Calculated properties

PdNi3 (#166), no spin / PBE / ΔE relative to the ferromagnetic (FM) start: 66.04 meV per Ni atom
L10 NiPt, no spin / r2SCAN / ΔE relative to the ferromagnetic (FM) start: 134.4 meV per Ni atom
Ag3CdNiSe4 (#215), spins alternating (110) planes / RPBE (remark: doubtful) / ΔE relative to the ferromagnetic (FM) start: 23.19 meV per Ni atom
spinel ZnNi2O4, no spin / PBEsol / ΔE relative to the ferromagnetic (FM) start: 82.02 meV per Ni atom
Pd3Ni4 (#166), no spin / RPBE (remark: doubtful: it includes the strain energy of another functional's geometry) / ΔE relative to the ferromagnetic (FM) start: 76.76 meV per Ni atom
PdNi (#59), no spin / revPBE (remark: doubtful: it includes the strain energy of another functional's geometry) / ΔE relative to the ferromagnetic (FM) start: 110.4 meV per Ni atom
Pt3Ni4 (Cm), no spin / LDA (remark: doubtful: it includes the strain energy of another functional's geometry) / ΔE relative to the ferromagnetic (FM) start: 18.91 meV per Ni atom
PtNi4 (#12), no spin / PBEsol / ΔE relative to the ferromagnetic (FM) start: 44.11 meV per Ni atom
Ni (Fm-3m), spins alternating (111) planes / optB88-vdW (remark: doubtful: it includes the strain energy of another functional's geometry) / ΔE relative to the ferromagnetic (FM) start: 50.98 meV per Ni atom
PtNi3 (#12), no spin / PW91 (remark: doubtful: it includes the strain energy of another functional's geometry) / ΔE relative to the ferromagnetic (FM) start: 53.97 meV per Ni atom
Ni2SiO4 (#227), no spin / RPBE (remark: doubtful: it includes the strain energy of another functional's geometry) / ΔE relative to the ferromagnetic (FM) start: 892.0 meV per Ni atom
PdNiAg2 (#47), no spin / PBE / ΔE relative to the ferromagnetic (FM) start: 4.41 meV per Ni atom
NiHgF3 (#221), spins alternating (110) planes / BLYP+U (remark: doubtful: it includes the strain energy of another functional's geometry) / ΔE relative to the ferromagnetic (FM) start: 9.29 meV per Ni atom
LaLuNi2O6 (#44), no spin / SCAN (remark: doubtful: it includes the strain energy of another functional's geometry) / ΔE relative to the ferromagnetic (FM) start: 352.9 meV per Ni atom